First-principles data

Task: estimate the transition-state theory on RPBE with r²SCAN+rVV10's prefactor result for a chromium adatom on copper (110) (remark: the same calculation in r2SCAN+rVV10 missed its lab check on barriers).
Answer: hop frequency per pathway in the easiest direction at 25 °C 3.7e+09 s⁻¹, hop frequency per pathway in the easiest direction at 100 °C 1.3e+10 s⁻¹ and hop frequency per pathway in the easiest direction at 250 °C 5.6e+10 s⁻¹

Task: estimate the transition-state theory on r²SCAN+rVV10 result for a nickel adatom on gold (100) (remark: this method missed its lab check on barriers).
Answer: hop frequency per pathway in the easiest direction at 25 °C 0.00025 s⁻¹, hop frequency per pathway in the easiest direction at 100 °C 0.46 s⁻¹, hop frequency per pathway in the easiest direction at 250 °C 2400 s⁻¹ and hop frequency per pathway in the easiest direction at 400 °C 280000 s⁻¹

Task: estimate the transition-state theory on PBEsol with r²SCAN+rVV10's prefactor result for one Pb adatom on a single-layer h-BN sheet (remark: the same calculation in r2SCAN+rVV10 missed its lab check on barriers).
Answer: hop frequency per pathway in the easiest direction at 25 °C 3.6e+08 s⁻¹, hop frequency per pathway in the easiest direction at 100 °C 2e+09 s⁻¹, hop frequency per pathway in the easiest direction at 250 °C 1.4e+10 s⁻¹ and hop frequency per pathway in the easiest direction at 400 °C 4e+10 s⁻¹